DFT results

Compound; Space group; Case; Method; Remark; Result
TaRu3; #139; -; DFT-r2SCAN; -; "phonon-induced electrical resistivity parallel to the basal plane at 300 K 19.09 μΩ·cm; c-axis electron-phonon resistivity at 300 K 17.43 μΩ·cm; total EPC strength λ 0.781; electronic MFP λ_e (T = 300 K) 3.723 nm"
SiGe9; #119; -; EV93; -; calculated bandgap energy 0.7 eV
TaBrCl; #156; -; HSE06+D3(BJ); doubtful: the cells may be in different spin or electronic states, so their differences needn't come from the stated change; enthalpy of formation -0.8 eV atom⁻¹
SnPbGe2Si8; #1; -; DFT-HSE06; -; enthalpy of formation 0.1 eV atom⁻¹
Zr2N2Te; P63/mmc; at 15 GPa; DFT-HSE06; -; frequency of the lowest Γ-point optical mode (negative values denote imaginary frequencies) 87.25 1/cm
CdSbP; #5; -; DFT-r2SCAN; -; "lattice parameter a 4.776 Å; unit cell dimension b 11.59 Å; unit cell dimension c 6.255 Å; volumetric mass density 5.461 g/cc; ⟨d_NN⟩ 2.470 Å; lattice angle β of the conventional cell 111.4 degrees"
Mg2Ge2As3P; #5; -; DFT (LDA); -; enthalpy of formation -0.3 eV atom⁻¹
CdPbGeO4; #26; -; DFT-PBEsol; -; θ_D^el 284.2 K
TaNi; #123; -; RPA@r2SCAN; -; enthalpy of formation -0.1 eV atom⁻¹
Hg3ZnTe4; #6; under uniaxial strain of -3.6% in the [100] direction; Stillinger-Weber (force field); -; frequency of the lowest Γ-point optical mode (negative values denote imaginary frequencies) 38.89 1/cm
In4AlAs5; #82; -; SCAN; doubtful: it includes the strain energy of another functional's geometry; enthalpy of formation -0.4 eV atom⁻¹
silicon carbide; #24; (001)-plane biaxial strain: +1%, cell clamped out of plane; PET-OMAD-S (machine-learned potential); -; "strain-induced change in total energy 2.706 meV per atom; mean in-plane stress σ_∥ (positive = tensile) 3.932 GPa"